First-principles data

crystal & symmetry & functional & volume [Å^3/atom] \\
\hline
Sc4Os2InAl & Pmmm, orthorhombic & PBE & 18.9 \\